DFT results

Formula	Space group	Case	observed	Method	Remark	Result
kotulskite (palladium monotelluride)	-	-	-	SevenNet-0 (machine-learned potential)	-	lowest zone-center optical phonon frequency (negative if imaginary) 49.37 1/cm
FePtAl₂	P4/mmm, no. 123	-	-	DFT-PBEsol	-	lowest zone-center optical phonon frequency (negative if imaginary) 136.0 1/cm
Ru₂RhCo₄Ni	P4/mmm, no. 123	-	-	DFT-PBEsol	-	lowest zone-center optical phonon frequency (negative if imaginary) 138.1 1/cm
Pb2CdSeO6	Fm-3m	-	-	BEEF-vdW	-	lowest zone-center optical phonon frequency (negative if imaginary) -179.0 1/cm
BaBi₂S₄	Cmcm, no. 63	-	-	PET-MAD-S 1.6 (machine-learned potential)	-	lowest zone-center optical phonon frequency (negative if imaginary) -35.22 1/cm
NbRu4Al	F-43m	-	-	DFT-PBEsol	-	lowest zone-center optical phonon frequency (negative if imaginary) -85.64 1/cm
Zr₄Pt₄SiGe₃	Pm, no. 6	-	-	DFT-PBEsol	-	lowest zone-center optical phonon frequency (negative if imaginary) 70.29 1/cm
Rh₈Ni	I4/mmm, no. 139	-	-	GFN1-xTB (tight binding)	-	lowest zone-center optical phonon frequency (negative if imaginary) 89.43 1/cm
MgCrFe₂B₄	Pmmm, no. 47	-	-	SevenNet-0 (machine-learned potential)	-	lowest zone-center optical phonon frequency (negative if imaginary) 109.6 1/cm
Ba₂InSbP	P2₁/m, no. 11	-	-	PET-OMat-S (machine-learned potential)	-	lowest zone-center optical phonon frequency (negative if imaginary) 25.21 1/cm
Ag3TeF8	C222	-	-	SevenNet-0 (machine-learned potential)	-	lowest zone-center optical phonon frequency (negative if imaginary) -41.88 1/cm
LaPdAl₅	P4/mmm, no. 123	-	-	PET-OMat-S (machine-learned potential)	-	lowest zone-center optical phonon frequency (negative if imaginary) 109.9 1/cm
Cd₂STe	R3m, no. 160	-	-	PET-OMAD-S (machine-learned potential)	-	lowest zone-center optical phonon frequency (negative if imaginary) 29.25 1/cm
Fe₇Al	I4/mmm, no. 139	-	-	DFT (LDA)	-	lowest zone-center optical phonon frequency (negative if imaginary) 190.4 1/cm
Zr₂Rh₄NiPd	Cmmm, no. 65	-	-	PET-OMat-S (machine-learned potential)	-	lowest zone-center optical phonon frequency (negative if imaginary) 111.9 1/cm
ZnCd₃Te₄	Pm3̄m, no. 221	-	-	DFT-HSE06	-	lowest zone-center optical phonon frequency (negative if imaginary) -66.35 1/cm
InSnBi	I4mm, no. 107	-	-	PET-OMat-S (machine-learned potential)	-	lowest zone-center optical phonon frequency (negative if imaginary) 46.02 1/cm
KCNS	Pbcm	-	refractive index = 1.66 (at 589 nm)	DFT-PBEsol	-	lowest zone-center optical phonon frequency (negative if imaginary) 65.14 1/cm; average high-frequency dielectric constant 2.958; polarization-averaged long-wavelength refractive index 1.720
Co₂Pt₂Fe	Imm2, no. 44	-	-	PET-OMat-S (machine-learned potential)	-	lowest zone-center optical phonon frequency (negative if imaginary) 90.70 1/cm
LaPb₂TaO₆	I4/m, no. 87	-	-	DFT-PBEsol	-	lowest zone-center optical phonon frequency (negative if imaginary) -134.3 1/cm
C₆H₂₈N₆S₆Ge₂	P1̄, no. 2	constrained to the C₆H₂₈N₆S₆Sn₂ lattice	-	DFT-r2SCAN	doubtful: the cell isn't fully relaxed	lowest zone-center optical phonon frequency (negative if imaginary) 43.53 1/cm
Mn4Pt2CuAu	C222	-	-	SevenNet-l3i5 (machine-learned potential)	-	lowest zone-center optical phonon frequency (negative if imaginary) 21.57 1/cm
Hf₄B₂GeZn	P6̄m2, no. 187	-	-	DFT-HSE06	-	lowest zone-center optical phonon frequency (negative if imaginary) 37.33 1/cm
CuAgSe₃	C2, no. 5	-	-	MACE-MPA-0 (machine-learned potential)	-	lowest zone-center optical phonon frequency (negative if imaginary) 26.25 1/cm
UCr₂	Fd3̄m, no. 227	-	-	DFT-HSE06	-	lowest zone-center optical phonon frequency (negative if imaginary) 33.33 1/cm
Pd₉NiCu₂	P4/mmm, no. 123	-	-	PET-OMat-S (machine-learned potential)	-	lowest zone-center optical phonon frequency (negative if imaginary) 69.71 1/cm
VNbMoRu₃	P4mm, no. 99	-	-	MACE-MPA-0 (machine-learned potential)	-	lowest zone-center optical phonon frequency (negative if imaginary) 61.43 1/cm
Cs₂Sb₂TeSe₃	P1, no. 1	-	-	PET-OMat-S+D3(BJ) (machine-learned potential)	-	lowest zone-center optical phonon frequency (negative if imaginary) 20.76 1/cm
AuScSe₂	P3m1, no. 156	-	-	DFT-PBEsol	-	lowest zone-center optical phonon frequency (negative if imaginary) 31.03 1/cm
Mo₂Co₃	R3̄m, no. 166	-	-	PET-OMat-S (machine-learned potential)	-	lowest zone-center optical phonon frequency (negative if imaginary) 71.00 1/cm
C3H20N4O10	Fmm2	at 4 GPa	-	PET-OMat-S+D3(BJ) (machine-learned potential)	-	lowest zone-center optical phonon frequency (negative if imaginary) -97.30 1/cm
CaZnO₂	Pmmn, no. 59	-	-	DFT-PBEsol	-	lowest zone-center optical phonon frequency (negative if imaginary) -128.4 1/cm